DFT results

With r²SCAN, we obtain for Er₂Mg₂Ru in #139 a highest phonon energy of 29 meV.

Calculations on holes in rock-salt SrO in #225 with PBEsol on HSE06 bands with spin–orbit coupling (remark: The power factor isn't converged with the carriers' mesh of wavevectors) yield a highest phonon energy of 58 meV.

With r²SCAN, we obtain for ZrSnTe in P4/nmm a highest phonon energy of 26 meV.

Calculations on NiP₃ in #204 with r²SCAN yield a highest phonon energy of 55 meV.

With PBEsol with spin–orbit coupling, we obtain for Hf₄GaGe in #97 a highest phonon energy of 31 meV.

Calculations on La₃Ni₄Si₄ in #71 with r²SCAN yield a highest phonon energy of 43 meV.

With r²SCAN, we obtain for DyPdGa in Pnma a highest phonon energy of 25 meV.

Calculations on La₅AsTe₄ in #139 with PBEsol with spin–orbit coupling yield a highest phonon energy of 22 meV.